- gaseous ScCp2(SiH3), name: bis(cyclopentadienyl)(silyl)scandium: ωB97M-V without VV10//ωB97X-D3(BJ) (remark: not checked against measurements) orientationally averaged static electronic polarizability 25.1 Å3
- gaseous V(SMe)4, name: tetrakis(methanethiolato)vanadium: ωB97M-V without VV10//ωB97X-D3(BJ) (remark: not checked against measurements) orientationally averaged static electronic polarizability 27.3 Å3
- gaseous Mn(EtCp)(OH), name: (ethylcyclopentadienyl)(hydroxo)manganese: ωB97M-V without VV10//ωB97X-D3(BJ) (remark: not checked against measurements) orientationally averaged static electronic polarizability 16.1 Å3
- gaseous ScEt2(NH2), name: amidodiethylscandium: ωB97M-V without VV10//ωB97X-D3(BJ) (remark: not checked against measurements) orientationally averaged static electronic polarizability 14.7 Å3
- gaseous Fe(C6H6)(C4H6), name: (benzene)(butadiene)iron: ωB97M-V without VV10//ωB97X-D3(BJ) (remark: not checked against measurements) orientationally averaged static electronic polarizability 19.8 Å3
- gaseous GaMe3(thf), name: trimethyl(tetrahydrofuran)gallium: ωB97M-V without VV10//ωB97X-D3(BJ) (remark: not checked against measurements) orientationally averaged static electronic polarizability 17.7 Å3